Calculated properties

Ge4Se3S (P-1, #2), bismuth replacing selenium, ordered alloy, Wyckoff position 2i, coordinated by 3 Ge at an average distance of 2.57 Å
functional: HSE
distance between Bi and its nearest neighbor Ge in the +1 charge state: 2.78 Å
Δr(Bi) from the lattice site, q = +1: 0.28 Å
distance between Bi and its nearest neighbor Ge in the 0 charge state: 2.76 Å
Δr(Bi) from the lattice site, q = 0: 0.10 Å
distance between Bi and its nearest neighbor Ge in the -1 charge state: 2.76 Å
Δr(Bi) from the lattice site, q = -1: 0.16 Å